{"formula": "glassy InGaZnO4", "case": "Ga atom (bonded to 5 O; 3.45 Å from the defect) at an O vacancy holding one H (charge -1; as H on metal; the missing O was bonded to 1 In, 2 Ga and 1 Zn; nearest metals Zn at 1.8 Å, Ga at 2.2 Å, Ga at 2.4 Å, In at 2.5 Å and Ga at 2.9 Å)", "xc": "LAK on r2SCAN geometries", "remark": "such values missed their lab check; a learned potential made the glass; it may ionize in a larger cell; metals trap two of the electrons, and in HSE06 such forms are almost never as stable as charge +1; includes a lasting rearrangement of the glass", "⁷¹Ga quadrupole coupling constant (C_Q) [MHz]": -21.1}
{"formula": "glassy Ga2O3", "case": "Ga atom (bonded to 5 O at 1.83 to 2.11 Å), defect-free, quenched sample 2", "xc": "HSE06 on r2SCAN geometries", "remark": "such values missed their lab check; a learned potential made the glass", "⁷¹Ga quadrupole coupling constant (C_Q) [MHz]": 13.8}